With HISS, we obtain for a complex of a Ga vacancy and added H near the a-HfO2/a-InGaZnO4 heterointerface (1.0 Å into the amorphous InGaZnO4 from interface 1) (remark: one site in one model; includes a wider rearrangement of the stack; an unsure charge correction; a broken-symmetry spin state; its depth differs with its charge; the same calculation in HSE06 missed its lab check) a transition level above valence band of amorphous InGaZnO4 (+4/+1) of 1.80 eV.